First-principles data

Q: What does r²SCAN with spin–orbit coupling give for monoclinic PbCdCl4 (C2/m)?
A: The valence-band spin-splitting energy is 0.00 meV, the valence-band spin-splitting strength αv is 0.00 eV Å, the conduction-band spin splitting is 0.00 meV and the k-linear conduction-band spin-splitting coefficient is 0.00 eV Å.

Q: What does r2SCAN meta-GGA give for cubic Mn3FeS4 (P-43m)?
A: The volume is 22.1 Å³ per atom.

Task: estimate the r2SCAN meta-GGA result for Ca2MgAg3 (P63/mmc).
Answer: bare intraband plasma frequency ħω_p 4.80 eV, lowest of the three principal unscreened plasma energies 4.72 eV, lowest plasmon energy ħω_pl 4.03 eV, energy width of the transparent range above the plasmon 0.00 eV, LSPR quality factor −ε′/ε″ (λ = 633 nm) 2.6 and solar absorptivity of the opaque material 18 %

Q: What does r²SCAN+rVV10 give for orthorhombic KHC4O4F2 (Pbcm)?
A: The Vzz at the K nucleus is 1.16 ×10²¹ V/m², the asymmetry parameter of the electric field gradient at K is 0.00, the abs(CQ) for K is 1.70 MHz, the maximum potassium nuclear quadrupole resonance (NQR) frequency is 0.848 MHz, the Vzz at the H nucleus is -0.41 ×10²¹ V/m² and the asymmetry parameter of the electric field gradient at H is 0.71.